Calculated properties

a learned potential, harmonic, on a structure that the potential relaxed and DFT didn't gives LiSr3SbO6 (space group R-3c) (element: Sb) a lowest optical phonon at Γ (negative if imaginary) by a learned potential of 112 cm⁻¹, a highest phonon at Γ without the LO shift by a learned potential of 689 cm⁻¹, a lowest phonon among the waves that double the cell (negative if imaginary) by a learned potential of 62 cm⁻¹, a most imaginary phonon (negative, or 0 if there is none) by a learned potential of 0 cm⁻¹, a top of the phonon spectrum by a learned potential of 706 cm⁻¹ and a mean phonon frequency by a learned potential of 305 cm⁻¹. a learned potential, harmonic, on a structure that the potential relaxed and DFT didn't gives intermetallic CaPrCu₂ (space group Fm-3m) a lowest optical phonon at Γ (negative if imaginary) by a learned potential of 74 cm⁻¹, a highest phonon at Γ without the LO shift by a learned potential of 193 cm⁻¹, a lowest phonon among the waves that double the cell (negative if imaginary) by a learned potential of 51 cm⁻¹, a most imaginary phonon (negative, or 0 if there is none) by a learned potential of 0 cm⁻¹, a top of the phonon spectrum by a learned potential of 193 cm⁻¹ and a mean phonon frequency by a learned potential of 111 cm⁻¹. PET-OMAD, harmonic (on a structure that the potential relaxed and DFT didn't) predicts that Ca1 F1 N1 Zn1 (space group R-3m) (element: Zn) has a lowest optical phonon at Γ (negative if imaginary) by a learned potential of 121 cm⁻¹, a highest phonon at Γ without the LO shift by a learned potential of 482 cm⁻¹, a lowest phonon among the waves that double the cell (negative if imaginary) by a learned potential of 57 cm⁻¹, a most imaginary phonon (negative, or 0 if there is none) by a learned potential of 0 cm⁻¹, a top of the phonon spectrum by a learned potential of 532 cm⁻¹ and a mean phonon frequency by a learned potential of 271 cm⁻¹. PET-OMAD, harmonic (on a structure that the potential relaxed and DFT didn't) gives RbSrAs (space group P63/mmc) (element: Sr) a lowest optical phonon at Γ (negative if imaginary) by a learned potential of 63 cm⁻¹, a highest phonon at Γ without the LO shift by a learned potential of 135 cm⁻¹, a lowest phonon among the waves that double the cell (negative if imaginary) by a learned potential of -22 cm⁻¹, a most imaginary phonon (negative, or 0 if there is none) by a learned potential of -22 cm⁻¹ and a top of the phonon spectrum by a learned potential of 162 cm⁻¹.